compound, symmetry, functional, remark, result
CaBi2PtO6, #146, DFT-r2SCAN, elastically unstable, D_calc 8.77 g/cm^3
LaFeAl4, #11, DFT-r2SCAN, -, largest sphere-integrated spin magnetisation 2.06 Bohr magnetons
KTb(SeO4)2, P-3, DFT-r2SCAN, -, distance between the nearest selenium and oxygen atoms 1.61 Å; distance between the nearest terbium and oxygen atoms 2.25 Å; distance between the nearest potassium and oxygen atoms 3.05 Å
CeScGe, I4/mmm, DFT-r2SCAN, -, Sc-site Vzz 1.41 ×10²¹ V/m²; Sc quadrupolar asymmetry parameter ηQ 0.70; Sc quadrupolar coupling constant CQ (absolute value) 7.50 MHz; position of the highest-frequency peak in the scandium NQR spectrum 1.52 MHz; Ge-site Vzz -0.93 ×10²¹ V/m²; Ge quadrupolar asymmetry parameter ηQ 0.00
CoMnO4, #15, r²SCAN+U, -, modulus of elasticity in shear 72.1 GPa; modulus of elasticity in tension 178 GPa; Poisson's ratio (μ) 0.24; D_calc 4.66 g/cm^3; incompressibility K 113 GPa; universal anisotropy index A^U 0.35
La6AlTe2, #189, r²SCAN+rVV10, -, log-log slope of magnetic moment versus volume 3.81; incompressibility K 45.7 GPa
K4GaBr7, #5, r²SCAN+rVV10, -, heat of formation -1.59 eV per atom
La2LuSe3, #164, r²SCAN+rVV10, -, g(EF) 0.52 per eV per atom
Hf3Co2Rh, #65, DFT-r2SCAN, -, imaginary part of the interband dielectric function at 3 eV 15; imaginary part of the interband dielectric function at 5 eV 12
hexagonal MnFeP, P-62m, DFT-r2SCAN, -, distance between the nearest iron and phosphorus atoms 2.25 Å; distance between the nearest manganese and phosphorus atoms 2.45 Å
WPt2, #63, DFT-r2SCAN, -, imaginary part of the interband dielectric function at 0.5 eV 46; imaginary part of the interband dielectric function at 0.75 eV 33; imaginary part of the interband dielectric function at 1 eV 27; imaginary part of the interband dielectric function at 1.25 eV 26; imaginary part of the interband dielectric function at 1.5 eV 30; imaginary part of the interband dielectric function at 2 eV 28
GeIrS3, #11, r²SCAN+rVV10, -, unscreened intraband plasma energy 1.85 eV; smallest principal value of unscreened ħω_p 1.50 eV; lowest plasmon excitation energy 21.35 eV; interband transition threshold 0.70 eV; solar absorptance αs (opaque) 62 %; visible light transmittance of a 10 nm film 34 %